Simulation summary

formula; system; method; remark; result
elementary step SiI3CH2CHCH2* → CH2CHCH2* + SiI3* on CoSi(100) with mixed Co/Si termination; -; harmonic transition-state theory on r2SCAN+rVV10//rev-vdW-DF2; "the same calculation in rev-vdW-DF2 missed its lab check on barriers; a lower path, on which other bonds change too, may exist; the slab's lower magnetic state isn't used"; "log₁₀ of the forward rate constant kf (s⁻¹) at 200 °C 0.3; log₁₀ of the forward rate constant kf (s⁻¹) at 300 °C 2.7; log₁₀ of the forward rate constant kf (s⁻¹) at 400 °C 4.3; log10 of the reverse reaction rate per site in s⁻¹ at unit coverages and 300 °C -8.8; common logarithm of the reaction probability per molecule striking the surface from the gas at 300 °C 0.0"
SiGe (F-43m) with Pb on 6.25% of the Si sites (1.5×10²¹ cm⁻³); ordered alloy, periodic array of neutral dopants, at the undoped r2SCAN lattice, no spin-orbit coupling; LAK on r2SCAN geometries; not checked against measurements; "doping-induced valence band edge shift (aligned at the host cores) 0.133 eV; spectral weight PKm(k) of the valence band edge state 91 %; Pb character of the VBM 7.5 %; doping-induced conduction band edge shift (aligned at the host cores) -0.001 eV; spectral weight PKm(k) of the conduction band edge state 96 %; Pb contribution to the conduction band minimum 4.5 %"
C2H5(a) → CH3CH(a) + H(a) on the Al-terminated (001) face of θ-CuAl2; -; optB88-vdW//rev-vdW-DF2; not checked against measurements; reaction energy at infinite separation of the adsorbed species 0.05 eV
slab model of the orthorhombic Pca21 Hf0.5Zr0.5O2 (100) surface (free-standing, 6 cation layers); polar axis: c, cation order: alternating Hf/Zr planes, added O (as peroxide): 2 per face per 26 Å² cell; r2SCAN+rVV10; not checked against measurements; "cation layer 1–2 spacing (numbering from the +P face) 2.626 angstrom; cation layer 2–3 spacing (numbering from the +P face) 2.640 angstrom; cation layer 3–4 spacing (numbering from the +P face) 2.635 angstrom; cation layer 4–5 spacing (numbering from the +P face) 2.639 angstrom; cation layer 5–6 spacing (numbering from the +P face) 2.637 angstrom"
K–Te pair (neutral atoms, isolated); lowest-energy spin-unrestricted solution found; scalar-relativistic r2SCAN; -; "S² expectation value at an internuclear distance of 0.25 Å 1.51; S² expectation value at an internuclear distance of 0.3 Å 3.75; S² expectation value at an internuclear distance of 0.35 Å 3.75; S² expectation value at an internuclear distance of 0.4 Å 0.76; S² expectation value at an internuclear distance of 0.45 Å 0.76; S² expectation value at an internuclear distance of 0.5 Å 3.76"
bare Cu(111); "HfCl4 adsorbed on a full inhibitor layer of hexafluoroacetylacetone (enol) (bound by Hhfac → C5HO2F6* + ½ H2; 2.7 per nm²), 1.48 nm² cell"; transition-state theory on r2SCAN+rVV10; "not checked against measurements; with estimated vibrations"; base-10 logarithm of the rate constant for desorption of the intact molecule in s⁻¹ at 150 °C 12.5
elementary step SiH2CH2CHCH2* → SiHCH2CHCH2* + H* at the Ni/Si-terminated (111) surface of NiSi; -; rev-vdW-DF2; "not checked against measurements; the surface itself rearranges"; reaction energy at infinite separation of the adsorbed species -0.59 eV
a-InGaZnO4 (cooling rate 270 K/ps); "O atom (bonded to 3 Ga; 3.01 Å from the defect) at an O vacancy (charge 0; the missing O was bonded to 1 In, 2 Ga and 1 Zn; nearest metals In at 1.2 Å, Ga at 1.7 Å, Ga at 2.3 Å, Zn at 2.6 Å and In at 3.6 Å)"; HSE06 on r2SCAN geometries; "such values missed their lab check; a learned potential made the glass"; C_Q (e²qQ/h) of ¹⁷O 5.85 MHz